## Rb2NaHoF6 [I4/m, No. 87], Na antisite on the Rb site
r2SCAN with HSE06 band edges results
unpaired electrons (charge +1): 1
unpaired electrons (charge 0): 0.00
unpaired electrons (charge -1): 1

## Sr3CuRhO6 [C2/c, No. 15], (11-1) facet, Sr termination above Sr and 2 O, from the bulk band edges
DFT-HSE06 results
ionization energy: 3.7 eV